Simulation summary

formula; symmetry; theory; bulk modulus [GPa]
ScHfSi₂; Amm2; DFT-r2SCAN; 132
Heusler Co₂MnGa; Fm3̄m; DFT-r2SCAN; 192
Au₈Ga; Immm; DFT-r2SCAN; 146
YFeAl₄; P2₁/m; DFT-r2SCAN; 90
PrNi₅B₂; P4/mmm; DFT-r2SCAN; 131
FeCoSi; P3̄m1; DFT-r2SCAN; 245
Ti2Ge3Si; C2221; DFT-r2SCAN; 128
CuCd₂GaTe₄; I4̄2m; r²SCAN+rVV10; 49
Fe₂Ni₃; I4/mmm; DFT-r2SCAN; 200
Mo₃Al₄Ge₂; C2; DFT-r2SCAN; 169
Sc₂MnOs₃; P6₃/mmc; DFT-r2SCAN; 199
Ti₃Ag₂; I4/mmm; DFT-r2SCAN; 112